Computed values

| Formula | Symmetry | Case | Theory | Remark | Result |
|---|---|---|---|---|---|
| α-quartz SiO2 | P3221 | P on Si's site, net spin 1 μB at charge 0 and 0 μB at charge -1, in a metastable form at charge 0 | HISS | one charge is never the lowest (negative U); one vibration describes it poorly; such values missed their lab check | Huang–Rhys S of the final charge state 0 after a vertical transition at the geometry of charge state -1 74; accepting-mode phonon energy ħΩ for charge state 0, along the 0/-1 configuration coordinate 48 meV; Huang–Rhys S of the final charge state -1 after a vertical transition at the geometry of charge state 0 48; accepting-mode phonon energy ħΩ for charge state -1, along the 0/-1 configuration coordinate 51 meV; free-to-bound emission linewidth at 0 K (hole capture in charge state -1) 0.54 eV |
| monoclinic HfO2 | P21/c | P on O's site, on the O site with 3 Hf neighbours at a mean 2.08 Å, net spin 1 μB at charge +6 and 0 μB at charge +5, in a metastable form at charge +5 | r²SCAN | it has rearranged away from the named sites; one charge is never the lowest (negative U); an unsure charge correction; one vibration describes it poorly; from an extrapolated curve; such values missed their lab check | Huang–Rhys S of the final charge state +6 after a vertical transition at the geometry of charge state +5 45 |